Computed values

Task: estimate the r2SCAN+rVV10 result for a sheet of 4H-SnS2 [P63mc] (1 layer).
Answer: ionisation energy 7.07 eV
As measured, SnS2 (P-3m1) has an ionisation energy of 6.44 eV (single crystal, 300 K, slight surface contamination, possible band bending, XPS).

Task: estimate the DFT-PBE result for the (010) face of tantalum oxide Ta$_{2}$O$_{5}$ [Cmmm, #65] (13.0-Å-thick slab).
Answer: ionisation energy 5.33 eV

Task: estimate the DFT-r2SCAN result for Si-XII(11$\bar{2}$0) (H-terminated 7.0 Å slab).
Answer: ionisation energy 4.99 eV

Task: estimate the vdW-DF-C09 result for orthorhombic CaF$_{2}$(010) (5.5-Å-thick slab).
Answer: ionisation energy 7.92 eV
Experiment gives CaF2 (Fm-3m) an ionisation energy of 11.96 eV (printed as work function, Fermi energy plus half the gap).

Q: What does r2SCAN+D4 give for Ga$_{3}$NAs$_{2}$(100) [Imm2, #44] (3.7-Å-thick slab)?
A: The ionisation energy is 5.72 eV.

Task: estimate the PBE0@PBE result for a sheet of Bi$_{5}$SbTe$_{9}$ [Cm, #8] (N = 2 layers).
Answer: ionisation energy 5.50 eV

Task: estimate the WC result for AlGa$_{2}$AsSb$_{2}$(010) [Imm2, #44] (4.2-Å-thick slab).
Answer: ionisation energy 4.84 eV

Task: estimate the HSE06@PBE result for a sheet of magnesium lead oxide MgPbO$_{2}$ [P4mm, #99] (N = 4 layers) (remark: doubtful).
Answer: ionisation energy 5.21 eV

Q: What does PBE+D3 give for the (100) face of indium gallium phosphide In$_{2}$GaP$_{3}$ [I$\bar{4}$m2, #119] (4.1-Å-thick slab)?
A: The ionisation energy is 5.31 eV.

Task: estimate the DFT-PBEsol result for the (11$\bar{2}$0) face of calcium aluminum lead silicide CaAl$_{2}$PbSi [P3m1, #156] (8.7-Å-thick slab).
Answer: ionisation energy 3.73 eV

Q: What does DFT-HSE06 give for Pb$_{5}$S$_{4}$Te(010) [C2/m, #12] (8.6-Å-thick slab)?
A: The ionisation energy is 5.15 eV.

Q: What does DFT-PBE give for the (11-20) surface of Ga2AsSb [P3m1] (4.2 Å film)?
A: The ionisation energy is 5.24 eV.